## HfO2 [Pca21], C on O's site next to Sr on Hf's site, in its lowest form at each charge
DD-r2SCAN results
remark: the supercell may bias an open shell's anisotropy; not checked against measurements
dΔE_f/dε for (001) in-plane biaxial strain (positive in tension), q = +1, ε$_F$ = 0 at the VBM: -227 meV/%
dE_f/dε (uniaxial stress ∥ [100], tensile ε > 0, q = +1, E$_F$ = E$_{VBM}$): -120 meV/%

## a-InGaZnO (In:Ga:Zn = 1:3:2), H atom (of a hydroxyl; nearest O at 1.000 and 1.68 Å; its O has Ga at 1.96 Å (which has 3 O), Zn at 2.01 Å (5 O), Zn at 2.20 Å (4 O)) at an O vacancy holding two H (charge +2; as one H on metal and a hydroxyl; the missing O was bonded to 2 Ga and 2 Zn; nearest metals Zn at 1.5 Å, Ga at 1.9 Å, Zn at 2.2 Å, Ga at 2.3 Å and Ga at 3.3 Å)
HSE06 on r2SCAN geometries results
remark: such values missed their lab check, which had only other elements; a learned potential made the glass
nuclear quadrupole coupling constant C_Q of ²H: 0.196 MHz
quadrupolar asymmetry: 0.07

## bilayer α-In$_2$Se$_3$-type In$_2$S$_3$ with neither fourfold side at the interface, sliding from AbBcA BaCcB to AbBcA CbAaC stacking, at -2% biaxial strain, sites lettered from the bottom, anions in capitals
optB86b-vdW results
remark: not checked against measurements
2D elastic tensor component C$_{11}$ of one layer: 86.3 N/m
2D elastic tensor component C$_{12}$ of one layer: 37.5 N/m

## P42/nmc tetragonal Hf$_{0.5}$Zr$_{0.5}$O$_2$ containing 6.25% magnesium and 12.5% niobium on the metal sites, stress-free, one quasi-random Hf13Zr13Nb4Mg2O64 cell
LDA results
remark: the same calculation in r2SCAN+rVV10 missed its lab check; the tetragonal cell is distorted, and is tetragonal only on average
relative energy with respect to the ferroelectric Pca2_1 phase: 30.5 meV per formula unit

## amorphous Al2O3 with 7.2 OH per nm², C atom (bonded to 3 H and C; 5.2 Å above the adsorbate-free surface's top heavy atom; one of 3 alike) of intact adsorbed Hf(NEtMe)4, coverage 0.45 per nm²
r2SCAN+rVV10 results
remark: one small patch, and a learned potential made the glass; the surface is metastable, as it has a lower form; at best metastable, as a reacted form is lower
C-H bond distance: 1.09 Å
bonded C–C distance: 1.53 Å

## otherwise clean AlAs(110), reaction SiH3* → SiH2* + H* (decomposition of an adsorbed fragment; the group's H moves to a surface Al atom that is two bonds from its site, and its Si atom bonds to a surface As atom that is three or more bonds from its site) at two bonded surface atoms (Al-SiH3 and As-H), 1.36 nm² cell
r2SCAN+rVV10 results
remark: its k-points omit Γ, so the gap may be too wide
highest occupied orbital energy E$_{HOMO}$ of the unreacted slab (vacuum level at zero): -5.92 eV
lowest unoccupied energy level of the starting slab with respect to vacuum: -4.01 eV

## SiHCl$_2$ on C$_6$H$_6$-covered C54 TiSi$_2$(111) (Si-terminated, initially 1.7 C$_6$H$_6$/nm²), 1.82 nm² cell
RPBE//rev-vdW-DF2 results
remark: the same calculation in rev-vdW-DF2 missed its lab check on clean surfaces
ΔE$_{form}$ with HCl, SiH$_4$ and H$_2$ gases as the energy reference: -1.52 eV

## GaAs (gallium(III) arsenide), H$_{\mathrm{i}}$-Se$_{\mathrm{As}}$ associate, net spin 0 μB at charge +2 and 1 μB at charge +1, in a metastable form at charge +1
HISS results
remark: one charge is never the lowest (negative U); the pair isn't bound at some charges; such barriers missed their lab check, and real ones can be far lower
E$_b$ (Marcus), electron capture, q = +2: 0.02 eV
classical barrier for hole capture at charge state +1 (configuration-coordinate diagram): 0.32 eV
hole capture barrier from Marcus theory (initial charge state +1): 0.33 eV

## reactant-side complex (gas-phase ligand exchange, YCl$_3$ + SiH(CH$_3$)$_3$ → YHCl$_2$ + SiCl(CH$_3$)$_3$), singlet
ωB97M-V//ωB97X-D3(BJ) results
remark: not checked against measurements
H(298 K) − ΣH(free reactants, 298 K): -64.2 kJ/mol

## H/Si(111) at 1 ML coverage (one H atop each surface Si), band of the skeletal bend at Mo bonded to Cl, two O and Si (mixed with the motion of the slab's own bonds; one mode per cell) at the reacting site after the step Si-H* + MoO2Cl2 → Si-MoO2Cl* + HCl, 1.2 nm² cell
GGA-PBEsol results
remark: not checked against measurements; the product may have lower forms; less sure, as it couples to atoms that were held; rough, from few k-points
integrated IR absorption intensity per cell, summed over both in-plane polarisations: 1.4 km/mol

## SiO$_2$ (amorphous, 1.4 free OH/nm²), one impact of a neutral 5 eV Cl atom, incident along the normal, on a line that passes 0.34 Å from O 0.6 Å below the top and 1.46 Å from Si 1.2 Å below the top, slab at 0 K
PBEsol on r2SCAN geometries results
remark: not checked against measurements; one trajectory, not a mean; a learned potential made the glass
permanent energy change from the Cl impact (relaxed slab with the Cl and any ejected species at rest, vs. untouched slab and free projectile): -0.61 eV

## AlN (aluminum nitride), Sc$_{\mathrm{Al}}$-Hf$_{\mathrm{Al}}$ associate, charge 0, spin 1/2, about C1 symmetry, nucleus: Al with 4 N at 1.88 to 1.89 Å, 5.32 Å from the atom with the most spin
DD-PBE0 on HSE06 geometries results
remark: the isotropic part lacks core polarization
²⁷Al Fermi contact coupling A$_{iso}$: 18.2 MHz
²⁷Al anisotropic hyperfine constant b (A∥ = a + 2b): 0.86 MHz

## cubic Sc2O3 [Ia-3], Mg on Sc's site, on the Sc site with 6 O neighbours at a mean 2.12 Å, net spin 1 μB at charge 0 and 0 μB at charge -1, in a metastable form at charge 0
DD-r2SCAN results
remark: the same atoms are lower as another defect; from an extrapolated curve; such values missed their lab check
Franck–Condon relaxation energy in charge state 0 after a vertical transition from charge state -1: 1.18 eV
Huang-Rhys parameter for charge state 0, from the relaxed geometry of charge state -1: 25

## CH$_3$OH* → CH$_2$OH* + H* on Cp-precovered Mo(321) (2.4 Cp/nm²), 1.67 nm² cell
optB88-vdW//rev-vdW-DF2 results
remark: the same calculation in rev-vdW-DF2 missed its lab check on clean surfaces' barriers; the layer has a lower arrangement that the search missed; any barrier to entering the layer is left out
saddle-point energy with respect to the gaseous reactant: 0.21 eV

## NH$_2$/NH-terminated a-Si$_3$N$_4$ (4.3 NH$_2$ nm⁻², 4.3 NH nm⁻²), etch step (*N)2(*NH)SiF + HCl(g) → (*N)2SiClF···*NH2 (HCl adding across the Si-N back bond (to *NH)), at the Si that starts bonded to F at 1.61, N at 1.70, N at 1.78 and N at 1.82 Å, 1.16 nm² cell
r2SCAN+rVV10 results
remark: this method missed its lab check on barriers; a barrierless path may exist; a higher saddle may lie on the way; a proton is already shared or passed in the adsorbed state; its edge-sharing tetrahedra may be unusually reactive; one patch of a glass that a learned potential made; one site of one small amorphous model; other bonds change too; the surface is metastable, as it has a lower form
activation energy E$_a$ with respect to the adsorbed reactant state: 1.34 eV

## InGaZnO4 (R3m) with W on 6.25% of the Ga sites (7.7×10²⁰ cm⁻³), crystal with Ga and Zn in separate layers, periodic array of neutral dopants, at the undoped r2SCAN lattice, site symmetry 3m, no spin-orbit coupling
LAK on r2SCAN geometries results
remark: not checked against measurements; another form is close in energy, and other methods may prefer it
height of the Fermi level above the conduction band bottom: 0.951 eV